Calculated properties

When an In atom (bonded to 5 O at 2.04 to 2.30 Å) in amorphous phase of In-Ga-Zn-O with 2:1:2 cation stoichiometry (undefected host, quenched structure no. 5) is calculated with LAK on r2SCAN geometries (remark: such values missed their lab check, which had only other elements; a learned potential made the glass; the sign means little, as η is near 1), the ¹¹⁵In quadrupolar coupling constant C_Q is -245 MHz.
We ran HSE on the Al-Y pair (Al_{Hf}–Y_{Hf}) in ferroelectric orthorhombic hafnium oxide (charge -1, spin 1/2, about C1 symmetry, nucleus: Al with 6 O at 1.90 to 2.04 Å, part of the defect, 1.9 Å from the atom with the most spin) (remark: this charge is never the stable one; the electron may be partly the host's own) and found that its quadrupole coupling constant CQ(²⁷Al) is -4.63 MHz, its ηQ is 0.59, its Voronoi spin population of the atom is -0.010 electrons, its Ns↑ − Ns↓ in the atom's PAW sphere is -0.003 electrons, its site-projected net spin of p character (PAW sphere) is -0.005 electrons and its d-projected spin magnetization within the atom's PAW sphere is -0.001 electrons.
When the band of the antisymmetric Si-O stretch of O bonded to two Si (one mode per cell) at the reacting site after the step O-H* + Si(nPr)(OMe)3 → O-Si(OMe)3* + C3H8 on α-cristobalite SiO2(101) surface with 4.9 single silanol groups per nm² (cell area 1.6 nm²) is calculated with GGA-PBEsol (remark: such values missed their lab check in r2SCAN+rVV10; the product may have lower forms), the harmonic wavenumber is 1132 cm-1.
When the elementary step CH2CHCO* + * → CHCHCO* + H* on Ni(111) is calculated with harmonic transition-state theory on r2SCAN+rVV10//rev-vdW-DF2 (remark: the same calculation in rev-vdW-DF2 missed its lab check on barriers), the log10 kf(200 °C) in s⁻¹ is 9.8, the log10 kf(300 °C) in s⁻¹ is 10.4, the log10 kf(400 °C) in s⁻¹ is 10.8 and the log10 kb (s⁻¹ per site, unit coverages) at 300 °C is 7.8.
We ran rev-vdW-DF2//r2SCAN+rVV10 on the reaction Ga* + 3 F* + SiBr4(g) → Ga vacancy + GaF2Br(g) + SiFBr3(g) at a top Ga atom (originally bonded to 5 F) on GaF3(01-12) at its fivefold site (2.01 nm² cell) (remark: r2SCAN+rVV10 missed its lab check on which materials etch) and found that its overall reaction energy, normalised to the number of atoms removed is 2.70 eV.
When an N atom (bonded to N and O) of intact adsorbed N2O on bare m-ZrO2(-111) surface (0.75 nm⁻² coverage) is calculated with HSE06 ΔSCF on r2SCAN+rVV10 geometries (remark: not checked against measurements; less sure, as electrons probably drifted into a level that the hole pulls down), the core-level N 1s binding-energy shift (relative to N bonded to N and O in gaseous N2O) is -1.23 eV.
When a Si atom (in H6NSi2; bonded to 3 H and N; one of 2 alike) of reacted trisilylamine (split into SiH3 (on Ge) and H6NSi2 (on Si)) on Si0.5Ge0.5(100)-p(2×2) (clean, asymmetric-dimer model) (0.82 nm⁻² coverage) is calculated with HSE06 ΔSCF on r2SCAN+rVV10 geometries (remark: its lab check passed, but had no case like this; one random arrangement of the alloy; other products may be lower), the BE(Si 2p3/2) relative to E_vac of the surface prior to adsorption (single-line experimental calibration) is 105.67 eV and the Si 2p3/2 core-level shift with respect to the substrate line is 1.44 eV.
We ran r²SCAN on chlorine trapped by the ruthenium vacancy in TiRu in Pm-3m (Cl coordination: 4 Ti + 1 Ru, incl. E_f of the Ru vacancy, μ_Cl from Cl2(g), μ_Ru from elemental Ru) (remark: not checked against measurements) and found that its heat of solution without zero-point correction is 3.34 eV and its solution energy E_sol including zero-point energy is 3.37 eV.
We ran a mean-field microkinetic model on rev-vdW-DF2 (worse than guessing on published processes) on thermal Ru ALD on the Ru(10-15) surface with Ru(PhEt)(1,3-CHD) precursor followed by O3 co-reactant (doses: 10 Pa for 2 s then 100 Pa for 10 s, with 5 s purges, PhEt: ethylbenzene, chd: 1,3-cyclohexadiene) (remark: this model missed its lab check; every site acts as a step edge in the model; the precursor already loosens a ligand as it lands; the model has no sink for the precursor's carbon, so any that stays limits growth; saturation is unsure, as dense layers rebuild the surface; no growth of Ru, with solid RuO2 favoured; that may be false, as this functional puts deposition too far uphill) and found that its net Ru gain per ALD cycle at a substrate temperature of 100 °C is 0.00 atoms/nm² and its net Ru gain per ALD cycle at a substrate temperature of 200 °C is 0.00 atoms/nm².
We ran r²SCAN on an ordered alloy with Mg substituting for 1 of 16 Mo atoms in molybdenum in Im-3m (uncharged Mo15Mg ordered cell, symmetry Pm-3m, pulled along [100] under uniaxial stress) and found that its true stress at 1% tensile strain is 3.46 GPa, its true stress at 2.5% tensile strain is 8.26 GPa, its true stress at 5% tensile strain is 15.1 GPa, its true stress at 7.5% tensile strain is 20.5 GPa, its true stress at 10% tensile strain is 24.5 GPa and its true stress at 12.5% tensile strain is 26.6 GPa.
When the reactant-side complex (gas-phase protolysis, RuOF4 + HCOOH → RuO(HCOO)F3 + HF) (S = 0) is calculated with r2SCAN-D4//ωB97X-D3(BJ) (remark: not checked against measurements), the H(298 K) − ΣH(free reactants, 298 K) is -73.1 kJ mol⁻¹.
When aqueous [Hf(C5HF6O2)(OH)3(H2O)] (distorted octahedral, singlet, ligand bound by 2 carbonyl O; ligand, in any protonation state: hexafluoroacetylacetonate) is calculated with ωB97M-V/SMD//B3LYP-D4 with no outer waters, the lowest Wiberg bond order from Hf to the ligand's carbonyl O is 0.35, the highest Wiberg bond order from Hf to the ligand's carbonyl O is 0.39, the lowest Hf–OH WBI is 0.85, the max. WBI(Hf–OH) is 0.88 and the Hf–OH₂ bond order (Wiberg) is 0.29.